r²SCAN gives Ca2FeAlPO3 (P4/nmm) a Fe 3d orbital occupancy per atom of 6.9, a mean energy of the filled iron 3d states measured from the Fermi level of -2.75 eV, an Al 3p orbital occupancy per atom of 0.7, a mean energy of the filled aluminum 3p states measured from the Fermi level of -6.09 eV, a P 3p orbital occupancy per atom of 4.2 and a mean energy of the filled phosphorus 3p states measured from the Fermi level of -3.96 eV.
r2SCAN+rVV10 predicts that rhombohedral Rb$_3$Y$_3$ZrTe$_8$ (R$\bar{3}$m) has a Te 5p orbital occupancy per atom of 4.8 and an occupied Te 5p band centre relative to the VBM of -1.90 eV.